1. structurally rearranged model of a-Si3N4 with F and NH species, recoil ejection of SiF from the surface, individual trajectory after a 16.52 eV surface-normal kick toward the vacuum on SiF as a whole, linked to the slab by 3 Si–N bonds, its Si located 1.49 Å below the uppermost atom, 1.16 nm² cell at 0 K: r2SCAN molecular dynamics (remark: a learned potential made the glass) greatest force pulling the SiF back 9.27 eV/Å, rise of the SiF at the greatest force 1.02 Å, angle of its flight from the normal (as the SiF comes clear) 47 degrees, kinetic energy of its lateral motion (as the SiF comes clear) 1.11 eV, kinetic energy of its rotation and vibration (as the SiF comes clear) 0.13 eV, kinetic energy of the slab (as the SiF comes clear) 1.46 eV